Simulation summary

* lithium magnesium molybdenum oxide Li3Mg2Mo3O8 (I2_13, No. 199): r2SCAN+U net moment per magnetic atom from an unconstrained noncollinear calculation 0.00 μ_B
* rubidium potassium sodium antimonide RbK2Na6Sb3 (P-3m1, No. 164): evGW0 from r2SCAN Eg^dir (evGW₀) 2.12 eV
* strontium manganese gallium oxide SrMnGa2O6 (C2/c, No. 15): r2SCAN+U enthalpy of formation -2.34 eV atom⁻¹
* γ-molybdenum monocarbide (P-6m2, No. 187): r2SCAN crystal density 8.67 g/cm^3, cohesive energy of the solid 6.78 eV atom⁻¹, DOS(EF) 0.192 per eV per atom [measured: density = 8.7 g/cm³ (γ, hexagonal)]
* intermetallic Sc2Ir (I4/mcm, No. 140): r2SCAN enthalpy of formation -0.83 eV atom⁻¹
* CsAgF6 (Pa-3): r2SCAN crystal density 4.08 g/cm^3, energy above the convex hull of competing phases -42 meV atom⁻¹, cohesive energy of the solid 2.61 eV atom⁻¹
* magnesium titanium oxide Mg3Ti3O8 (C2/m, No. 12): r2SCAN+U crystal density 3.73 g/cm^3, energy above the convex hull of competing phases 0 meV atom⁻¹
* calcium zinc tin nitride CaZnSnN2 (Pbca, No. 61): r2SCAN enthalpy of formation -0.57 eV atom⁻¹